1. Ge8Se7S (space group P-1): AMSET without the carriers' screening of phonons (r2SCAN's bands fitted to HSE06's, with spin-orbit coupling) μ_h (AMSET, 600 K) 15 cm2/V·s, p-type PF_max (AMSET, 600 K) 14.4 μW/(cm K²), AMSET-predicted Seebeck coefficient α at n_h = 10¹⁹ cm⁻³ and T = 600 K 431 uV/K, figure of merit zT at 600 K and optimal hole doping, using an assumed value of κ_l 0.60, AMSET hole mobility along the second-best axis at 600 K 13 cm2/V·s, Fröhlich scattering rate for holes in the pristine material at 600 K 106.3 per ps